Computed values

At the r2SCAN+rVV10 level, NiN2O2F4 (No. 2) shows a density of 2.97 g/cc, an E_hull (compound itself excluded from the hull) of 71 meV atom⁻¹ and an atomization energy per atom of 3.69 eV per atom.